First-principles data

crystal  symmetry  system  method  remark  result
altaite (PbTe)  -  W dopant on a Pb site (W_Pb), 1 in 16  PBEsol+U  doubtful: the moment doesn't fit the electron count, so bands are partly filled on this k-mesh  net spin moment of the cell 3.411 μB; largest spin moment on one atom 2.390 μB
As2Se3  No. 12  Re dopant on an As site (Re_As) (6-fold site), 1 in 12  optB88-vdW  doubtful: it includes the strain energy of another functional's geometry  substitution energy 0.89 eV
PdPt3Ge2  No. 26  (010) facet, 15.2 Å film  r2SCAN+SOC  -  work function 4.94 eV
MgBe2Zn2S5  No. 160  (11-20) facet, 5.5 Å film  HSE06  -  surface energy 0.47 J/m²
Mo2S3Se  No. 26  2D sheet, 2 layers  r2SCAN+D3(BJ)-ATM  -  cleavage energy 0.34 J/m²
TiTaO4  P2/c  (001) surface, 7.5 Å film  optB88-vdW  -  magnetic moment 0.15 μB per atom
Ta2Sn4Pt2PSe15  No. 156  far pair  HSE06  -  density of states within about 0.4 eV of the Fermi level 0.229 states/eV per atom
alpha-WP2  -  (010) facet, 7.9 Å film  r2SCAN  -  density of states within about 0.2 eV of the Fermi level 0.468 states/eV per atom
ZrInSb2  Amm2  -  BLYP  -  density of states within about 0.4 eV of the Fermi level 0.363 states/eV per atom
Rb4Au2O  No. 12  neutral Rb-site vacancy (V_Rb) (16-fold site), 35-atom cell  r2SCAN+D3(BJ)-ATM  -  theoretical widest gap near the Fermi level 0.643 eV; theoretical gap between filled and empty levels 0.202 eV
MgHgSe2  No. 33  (100) facet, 3.7 Å film  HSE06  -  theoretical band gap 2.65 eV
AlSiP3  Pnma  As substituting for P (2-fold site), 1 in 24  PBEsol  -  theoretical gap between filled and empty levels 0.113 eV